DFT results

r2SCAN+rVV10 predicts that the reaction O-H* + YCp3 → O-Y(C5H5)2* + CpH (first ligand exchange) on α-cristobalite SiO2(101) with 4.9 single Si-OH groups per nm² (1.63 nm² simulation cell) has a Bader partial charge of the reacting oxygen atom at the transition state of -1.52 e, a Bader partial charge of the reacting hydrogen atom at the transition state of 0.43 e and a Bader partial charge of the reacting yttrium atom at the transition state of 2.04 e.